First-principles data

compound	space group	system	theory	ionization potential [eV]
rhombohedral MnIn$_{2}$SnO$_{6}$ (11$\bar{2}$0) surface	No. 146	O-terminated, with O, O and MnIn$_{2}$Sn beneath, from the bulk band edges	hybrid DFT (HSE06)	6.84
monoclinic Gd$_{11}$Y$_{5}$O$_{24}$ (001) surface	No. 5	GdO$_{2}$-terminated, with O, 2 Y, O, GdO$_{2}$, GdO$_{3}$ and GdY beneath, from the bulk band edges	hybrid DFT (HSE06)	5.82
cubic Zn$_{8}$TeSe$_{7}$ (110) surface	No. 216	Zn$_{4}$Se$_{4}$-terminated, with Zn$_{4}$TeSe$_{3}$ beneath, from the bulk band edges	hybrid DFT (HSE06)	6.07
tetragonal In$_{3}$GaSb$_{4}$ (110) surface	No. 121	Sb-terminated, with 2 In beneath, from the bulk band edges	hybrid DFT (HSE06)	4.77
omeiite (OsAs$_{2}$)	-	(010) facet, As-terminated, with Os beneath, from the bulk band edges	DFT (r2SCAN)	5.54
CuSb6O8(SO4)2	P-1	(01-1) surface, ending in O over OS, from the bulk band edges	hybrid DFT (HSE06)	7.74
orthorhombic Al$_{4}$SnO$_{7}$ (100) surface	No. 31	SnO-terminated, with AlO beneath, from the bulk band edges	DFT (r2SCAN)	6.14
tetragonal MgZnSn$_{2}$As$_{4}$ (001) surface	No. 82	terminated by half a layer of As, with MgSn beneath, from the bulk band edges	r2SCAN+rVV10	5.22
monoclinic C$_{8}$H$_{8}$Br$_{2}$CoN$_{2}$S$_{2}$ (010) surface	No. 15	terminated by 2 Br, with 4 H beneath, from the bulk band edges	r2SCAN+rVV10	6.02
LiBS2O8	Pc	(021) surface, ending in half a plane of O over O, O (out of 3 O) and 2 O, from the bulk band edges	hybrid DFT (HSE06)	10.46
alpha-gadolinium metaborate (010) surface	-	terminated by 2 B, with 2 O beneath, from the bulk band edges	hybrid DFT (HSE06)	8.44
brannerite-type manganese metavanadate (001) surface	No. 12	O-terminated, with V beneath, from the bulk band edges	hybrid DFT (HSE06)	6.33
tetragonal CdSiP$_{2}$ (cadmium silicon phosphide)	No. 122	(001) facet, terminated by half a layer of P, with CdSi beneath, from the bulk band edges	DFT (r2SCAN)	5.86
tetragonal NaGdO$_{2}$ (101) surface	No. 141	Na-terminated, with O beneath, from the bulk band edges	DFT (r2SCAN)	4.72
rhombohedral CsMgH$_{3}$ (10$\bar{1}$1) surface	No. 166	Cs-terminated, with H beneath, from the bulk band edges	DFT (r2SCAN)	4.16
C12H8MnN4S2	C2/c	(001) surface, ending in S over C and H, from the bulk band edges	hybrid DFT (HSE06)	6.97